1. amorphous HfO2 on amorphous SiO2, O vacancy (charge +1; spin moment 1 μB; 5.5 Å into the amorphous HfO2 from the interface; nearest its centre are Hf at 2.1 Å, Hf at 2.2 Å and O at 2.2 Å) in a stack: PBEsol on HSE06 geometries (remark: atoms' shifts narrowly missed their lab check; one small model of the interface) initial-state Hf 4f binding-energy shift caused by the defect (one atom 2.1 Å from the defect's centre) 0.23 eV, initial-state Hf 4f binding-energy shift caused by the defect (one atom 2.2 Å from the defect's centre) 0.13 eV, initial-state O 1s binding-energy shift caused by the defect (one atom 2.2 Å from the defect's centre) 0.42 eV, initial-state Hf 4f binding-energy shift caused by the defect (one atom 2.4 Å from the defect's centre) 0.10 eV, initial-state O 1s binding-energy shift caused by the defect (one atom 2.5 Å from the defect's centre) 0.33 eV, initial-state O 1s binding-energy shift caused by the defect (one atom 2.6 Å from the defect's centre) 0.25 eV
2. metal-insulator-metal stack of monoclinic (010) HfO₂ with (001) TiN electrodes, O vacancy (2.0 Å into the monoclinic HfO2(010) from the electrode's outer plane; nearest its centre are Hf at 1.7 Å, Hf at 1.8 Å and O at 2.0 Å) in a stack: PBEsol on r2SCAN geometries (remark: atoms' shifts narrowly missed their lab check; one small model of the interface; the stack has a lower, rebuilt form) initial-state Hf 4f binding-energy shift caused by the defect (one atom 1.7 Å from the defect's centre) 0.23 eV, initial-state Hf 4f binding-energy shift caused by the defect (one atom 1.8 Å from the defect's centre) 0.06 eV, initial-state O 1s binding-energy shift caused by the defect (one atom 2.0 Å from the defect's centre) 0.99 eV, initial-state Ti 2p binding-energy shift caused by the defect (one atom 2.1 Å from the defect's centre) -0.43 eV, initial-state O 1s binding-energy shift caused by the defect (one atom 2.5 Å from the defect's centre) -0.11 eV, initial-state O 1s binding-energy shift caused by the defect (one atom 2.6 Å from the defect's centre) 0.18 eV